the Mg11 Pd1 Y1(001) surface (space group #12) (top layer YMg₂, then 2 Mg) was studied in r²SCAN, where its work function Φ equals 3.49 eV. the Si11 Yb8(011) surface (space group #44) (top layer Si, then Yb) was studied in r²SCAN, where its work function Φ equals 3.76 eV. Within r²SCAN, the Ga1 Ir1 O4(101) surface (space group #109) (top layer Ga, then O) is found to have a work function Φ of 4.18 eV. As measured, the (100) surface of Rh (Fm-3m) has a work function of 5.3 eV (single crystal, (100) face, recommended from several methods). Within r²SCAN, the face-centered cubic rhodium metal(100) surface (top layer Rh, then Rh) is found to have a work function Φ of 5.10 eV. The (0001) surface of Hf9Mo4Si (space group P63/mmc) (ending in half a plane of Mo over 3 Hf) was studied in r²SCAN, where its work function Φ equals 3.27 eV. Within r²SCAN, the (20-1) surface of NiRh2Se4 (space group C2/m) (ending in Se over Rh, Se and Ni) is found to have a work function Φ of 5.23 eV. Within r²SCAN, the (10-11) surface of Zr9Mo4B (space group P63/mmc) (ending in half a plane of Mo over Zr) is found to have a work function Φ of 3.76 eV. the Ca3 Ni4 Si4(211) surface (space group #217) (top layer Ca (out of CaNiSi), then Si) was studied in r²SCAN, where its work function Φ equals 2.87 eV. the Ag1 Nd1 Pb1(10-12) surface (space group #186) (top layer a half layer of Ag, then Pb) was studied in r²SCAN, where its work function Φ equals 3.87 eV. Within r²SCAN, the O1 Ti4(011) surface (space group #47) (top layer 2 Ti, then Ti₂O₂) is found to have a work function Φ of 3.77 eV. the Co1 Ni3(010) surface (space group #47) (top layer 2 Ni, then CoNi) was studied in r²SCAN, where its work function Φ equals 4.77 eV. Within r²SCAN, the Ru2 Sc1 Ti1(111) surface (space group #225) (top layer Ru, then Ti) is found to have a work function Φ of 4.17 eV.